Computed values

Ta3W2Mo3 intermetallic [Pmmm], under biaxial strain of +2% in the (001) plane; EAM (force field); strain-induced change in total energy 15.27 meV/atom; mean in-plane stress σ_∥ (positive = tensile) 7.313 GPa
InGa3Al2N6 [C222], -1% biaxial strain in the (001) plane; PET-OMAD-S (machine-learned potential); strain-induced change in total energy 1.753 meV/atom; mean in-plane stress σ_∥ (positive = tensile) -2.423 GPa
Sc5AgS8 [F-43m], +1% biaxial strain in the (111) plane; SevenNet-l3i5 (machine-learned potential); strain-induced change in total energy 1.423 meV/atom; mean in-plane stress σ_∥ (positive = tensile) 1.017 GPa
scheelite lutetium orthoniobate [I41/a], +2.4% biaxial strain parallel to (001), zero out-of-plane strain; r2SCAN meta-GGA (remark: doubtful: two programs disagree under PBEsol); strain-induced change in total energy 15.14 meV/atom